HSE06 on r2SCAN geometries predicts that substitutional Cd on the Al site at a pure-screw threading dislocation (b = c) in AlN (P6₃mc) (pure screw, b = [0001] along its own line, minimum-energy core found, single defect in a cell 10.0 Å long along the line) (remark: the same calculation in r2SCAN missed its lab check in Si) has a dislocation binding energy for a Fermi level 1.8 eV above the valence band maximum, positive if attractive of 3.04 eV and a dislocation binding energy for a Fermi level 3.94 eV above the valence band maximum, positive if attractive of 2.78 eV. DFT (r2SCAN) predicts that a Zn atom (bonded to 4 O and 1 H; to 5 O without the defect; 1.79 Å from the defect) at an O vacancy with one H 2.3 Å away (charge -1; as H on metal; the missing O was bonded to 2 In and 2 Zn; the metals nearest to the vacant site are Zn at 1.6 Å, In at 1.8 Å, Zn at 1.9 Å, In at 2.3 Å and Ga at 3.4 Å) in a-InGaZnO₄ (cooling rate 270 K/ps) (remark: not checked against measurements; a learned potential made the glass; it may ionize in a larger cell; metals trap two of the electrons, and in HSE06 such forms are almost never as stable as charge +1; without the cell's charged background, about 0.2 eV higher per unit of positive charge; with the core hole its sign may differ) has a Zn 1s binding energy shift in the initial-state approximation, relative to the Zn mean in the pristine film of 0.46 eV and a Zn 1s binding energy shift without final-state effects, relative to the same atom in the absence of the defect of 0.41 eV. one-shot HSE06 on r2SCAN+rVV10 orbitals and geometries predicts that a freestanding HfO₂ membrane with (111) faces and 5 cation layers, derived from the centrosymmetric Pbcn polymorph (indexed using lattice parameters 4.9, 5.7 and 5.2 Å, applied biaxial strain of -3%, nothing adsorbed) (remark: this method missed its lab check; it may have no barrier to the lower form; only metastable; the k-mesh can miss a band edge) has an ionisation energy from the bulk band edge (face with the higher vacuum level) of 8.77 eV and an ionization energy from the bulk VBM at the surface with the lower vacuum level of 8.03 eV. r2SCAN+rVV10 predicts that wurtzite ZnS with Mg on 16.7% of the cation sites (stress-free, one quasi-random Zn40Mg8S48 cell) has an effective CN of Zn of 4.0, a mean interatomic distance from Zn to its bonded neighbors of 2.332 Å, an effective CN of Mg of 4.0, a mean interatomic distance from Mg to its bonded neighbors of 2.420 Å, an effective CN of S of 4.0 and a mean interatomic distance from S to its bonded neighbors of 2.344 Å.